r²SCAN gives Co at the Ru(0001)/Si-terminated 3C-SiC(111) coincidence interface (0.76 nm² of interface per solute atom, surface cell ratio 4:3, relative rotation 30°, residual SiC strain 1.4% / 1.4%) (remark: this method missed its lab check; an idealized interface, with no sites tried inside the SiC) a change in ideal work of separation per segregant atom, Rice-Wang thermodynamic model, segregant on the Ru fracture surface (negative if embrittling) of -0.08 eV and a solute-induced change in work of separation, with the solute on the Ru side after fracture of -0.02 J m-2.